{"formula": "a-SiCN:H with 21 at.% H (modeled as Si46N32C26H28)", "case": "reaction Si-C + NH3 → Si-NH2 + H-C of one molecule with one Si-C bond, for one representative 1.88 Å Si–C bond, attacked Si coordinated by 2 N and 2 C, leaving C by 1 H and 3 Si, at 109°, 114° and 116° to the breaking bond", "xc": "r2SCAN+rVV10", "remark": "the glass is a bond-switching model; this glass's gap and easiest reactions may be those of defects", "ZPE correction to the energy of the unreacted molecule next to the bond (relative to the free gas and bare glass) [eV]": 0.04, "change in zero-point energy from the isolated gas molecule and empty glass to the transition state [eV]": -0.04, "change in zero-point energy on reaction (from the free molecule and the empty glass) [eV]": 0.12}
{"formula": "HfO2 (amorphous)", "case": "reaction Hf-O + NH3 → Hf-NH2 + H-O of one molecule with one Hf-O bond, bond selected as typical, Hf–O distance 2.04 Å, first shell of 6 O for the attacked Hf and 3 Hf for the leaving O, Hf–O–Hf angles involving the bond 103°, 140°", "xc": "r2SCAN+rVV10", "remark": "a learned potential made the glass; other bonds change too; counted from a lower form of the glass", "ZPE correction to the energy of the unreacted molecule next to the bond (relative to the free gas and bare glass) [eV]": 0.10}